Computed values

formula & case & method & remark & result \\
\hline
amorphous InGa3Zn2O8 capped with amorphous HfO2 & Hf atom (bonded to 1 F at 1.95 Å and 5 O at 1.98 to 2.40 Å; bonded to the added F; 0.6 Å into the amorphous HfO2 from the interface) at an O vacancy with added 2 F (charge 0; 1.4 Å into the amorphous InGa3Zn2O8 from the interface) in a stack & PBEsol ΔSCF on HSE06 geometries & atoms' shifts narrowly missed their lab check; one small model of the interface; includes a wider rearrangement of the stack; the frozen core made Hf's shifts 21% too large in test molecules & core-level Hf 4f binding-energy shift (relative to the same atom without the defect) -0.34 eV; initial-state part of the Hf 4f shift (relative to the same atom without the defect) -0.50 eV; final-state (screening) part of the Hf 4f shift (relative to the same atom without the defect) 0.16 eV \\
As at the [1-10] Σ19 (116) symmetric tilt grain boundary in bcc Mo & 1 solute atom per 0.61 nm² & r2SCAN & this method missed its lab check & segregation energy from a substitutional site in bulk Mo (negative if bound) (most stable site) -1.87 eV \\
a-SiO2 functionalized with OH at 4.1 groups/nm² & I atom (in I2Ti; bonded to Ti; one of 2 alike) of the adsorbed product of the step O-H* + O-TiI3* → (O)2TiI2* + HI (earlier: TiI4 binds at O-H and loses I as HI), surface coverage 0.69 nm⁻² & r2SCAN ΔSCF on r2SCAN+rVV10 geometries & not checked against measurements; one small patch, and a learned potential made the glass; the surface is metastable, as it has a lower form; the product may have lower forms & core-level I 3d5/2 binding-energy shift (relative to I bonded to Ti in gaseous titanium tetraiodide) -0.55 eV; initial-state part of the I 3d5/2 shift (relative to I bonded to Ti in gaseous titanium tetraiodide) -0.20 eV; final-state (screening) part of the I 3d5/2 shift (relative to I bonded to Ti in gaseous titanium tetraiodide) -0.35 eV \\
c-indium(III) oxide & Zr_In–O_i complex, charge -1, on the In site with 6 O at 2.13 to 2.23 Å, atom: Zr with 7 O at 2.02 to 2.37 Å, part of the defect & PBEsol ΔSCF on r2SCAN geometries & such values missed their lab check, which had only other elements & core-level Zr 3d binding-energy shift (relative to Zr on In's site at charge +1) -1.03 eV \\